First-principles data

Tl2LuSbS4 (space group R-3m) / DFT-r2SCAN / magnetic moment: 0.00 μB/atom
Hg3Ga2Te5Br2 (space group Amm2) / r²SCAN with spin-orbit coupling / Rashba coefficient of the conduction edge in r2SCAN: 1.30 eV Å / share of the conduction edge's spins on one axis in r2SCAN: 96 % / overall share of the conduction edge's spins on one axis in r2SCAN: 96 % / valley splitting of the valence edge in r2SCAN: 0.000 meV
AgMgF5 (space group C2/c) / DFT-HSE06 / calculated band gap: 2.32 eV
CsAuZn (space group P4/nmm) / DFT-r2SCAN / magnetic moment: 0.00 μB/atom